{"formula": "LaC₈", "sg": "P6/mmm", "xc": "WC", "formation energy per atom [eV atom⁻¹]": -0.11}
{"formula": "Mg₃In₂Sn₃", "sg": "P-1", "case": "cadmium incorporated on the tin sublattice (next to 4 In, 6 Mg and 2 Sn), substituted fraction x = 1/12", "xc": "PBEsol", "electronic DOS in a window of about ±0.4 eV centered on the Fermi energy [states/eV per atom]": 0.396}